Calculated properties

compound & symmetry & system & functional & remark & result & experiment \\
\hline
Ta2NbWC4 & R3m, No. 160 & - & PET-OMAD-S (machine-learned potential) & - & shear modulus (VRH average) 148.2 GPa; polycrystalline Young's modulus (Hill) 383.5 GPa; elastic tensor component C11 496.9 GPa; elastic tensor component C12 200.2 GPa; elastic tensor component C13 236.0 GPa; elastic tensor component C33 455.5 GPa & - \\
Ga4SnSb2Te & I-42m, No. 121 & Bi_Te, 1 in 4 & MACE-MPA-0 (machine-learned potential) & - & substitution energy 0.8 eV & - \\
TiMnIrZn & F-43m, No. 216 & (110)-oriented surface, 4.2 Å film & r²SCAN+rVV10 & doubtful & magnetization M 0.7 μB per atom & - \\
MgSc2Zn & P4mm, No. 99 & - & DFT-r2SCAN & - & length of lattice vector a 3.155 angstrom; unit-cell parameter c 8.463 angstrom; calculated density 3.539 g/cm³; mean nearest-neighbour distance 2.938 angstrom; min. internuclear distance 2.853 angstrom & - \\
CaTiN2 & Pmmn, No. 59 & Si_N (6-fold site), 1 in 16 & PET-OMat-S+D3(BJ) (machine-learned potential) & - & substitution energy 4.8 eV & - \\
SrSnHf2O6 & R3 & - & DFT-HSE06 & - & length of lattice vector a 5.515 angstrom; unit-cell parameter c 18.24 angstrom & - \\
strontium gallate (SrGa2O4) & Ama2, No. 40 & neutral V_O (site 1 of 3), 42-atom cell & DFT-HSE06 & - & calculated largest eigenvalue gap in the neighborhood of the Fermi level 3.563 eV; calculated energy separation between the highest filled and lowest empty states 3.563 eV & undoped SrGa2O4 (phase not stated): optical gap 4.7 eV (optical absorption) \\
In3Ga2P4Sb & Cm, No. 8 & - & GFN1-xTB (tight binding) & - & V/N 26 Å3/atom & - \\